Calculated properties

Mg2ZnO3 in P-3m1, no. 164, biaxial ε_∥ = -2%, (0001) plane
functional: LDA
strain perpendicular to the (0001) plane: 1.133 %

WMoTe4 in P-6m2, +3% biaxial strain in the (0001) plane
functional: rev-vdW-DF2
strain perpendicular to the (0001) plane: -1.537 %

β-In2Se3, biaxial ε_∥ = -1.5%, (0001) plane
functional: PBE+D3(BJ)
strain perpendicular to the (0001) plane: 1.525 %

NaNbN2 in R-3m, no. 166, biaxial ε_∥ = +1%, (0001) plane
functional: r2SCAN
strain perpendicular to the (0001) plane: -0.387 %